1. NbCrP₈ (C2): AM05 volume 15.8 Å³/atom
2. Ti₂NbN₃ (I4/mmm), biaxial ε∥ = +1.2%, (001) plane: PBEsol volume 9.9 Å³/atom
3. PTaO₄ (Cmmm): MACE-MPA-0+D3(BJ) (machine-learned potential) (remark: without LO-TO splitting) top optical phonon 622 cm-1
4. HfZrSiGeTe8, sheet, +2% uniaxial strain along a shortest lattice vector: optB88-vdW electron affinity 3.51 eV
5. FeCrO₄, atomically thin sheet, -3% in-plane uniaxial strain perpendicular to the shortest lattice vector: PBEsol transverse strain in the plane 1.691 %
6. TaReSe₄ (P2/m): LDA energy of formation -0.43 eV/atom
7. LiMn3Co4O12 (Im-3): PBE+U energy of formation -1.52 eV/atom
8. cubic HgF₂, P = 2.5 GPa: LDA computed band gap 1.03 eV